SZn [P3m1], (10-10) biaxial strain, ε = +2% | PET-OMAD-S (machine-learned potential) | elastic strain energy: 6.263 meV atom⁻¹ | mean biaxial stress (tension positive): 2.595 GPa
SeV₂ [P4/nmm], under uniaxial strain of +2.4% in the [001] direction | TASK | mean density of states in a window of roughly ±0.2 eV centred on E_F: 0.721 states/eV per atom
Al₃Co₂ [I4/mmm] | DFT-LDA | ΔE_f: -0.55 eV atom⁻¹
Cd₂PbSeTe₂ [P3m1] | HSE06 hybrid DFT | calculated electronic band gap: 1.42 eV
Ag₂In₂Y [I4/mmm] | HSE06 hybrid DFT | mean density of states in a window of roughly ±0.2 eV centred on E_F: 0.419 states/eV per atom | elastic modulus C11: 63.35 GPa | elastic modulus C12: 87.41 GPa | elastic modulus C13: 61.39 GPa | elastic modulus C33: 102.1 GPa | elastic modulus C44: 23.13 GPa
AlAsInN [Pmm2] | r2SCAN meta-GGA | lowest zone-centre optic mode frequency (negative when imaginary): 115.1 cm⁻¹
FeIrTaTi [F-43m] | DFT (PBEsol) | lowest zone-centre optic mode frequency (negative when imaginary): 153.1 cm⁻¹
Y5Ti3N8 [I4/mmm], C2/m order with 58% unlike pairs | DFT-LDA | mean density of states in a window of roughly ±0.4 eV centred on E_F: 0.284 states/eV per atom
ordered Sn₀.₂₅Si₀.₇₅O₂ [C2] | MACE-MPA-0 (machine-learned potential) | atomic volume: 17.0 Å^3/atom
MgPbS₃SeSn₂ [Cm] | DFT (PBEsol) | density ρ: 5.644 g/cm3 | nearest-neighbor distance averaged over all atoms: 2.714 angstrom | lattice parameter a: 13.36 angstrom | length of lattice vector b: 4.035 angstrom | lattice constant c: 7.160 angstrom | conventional unit cell angle β: 100.9 degrees
Sr2Ir [C2/m] | r2SCAN meta-GGA | atomic volume: 31.9 Å^3/atom
beta1-F₆K₂U | r2SCAN meta-GGA | calculated electronic band gap: 1.01 eV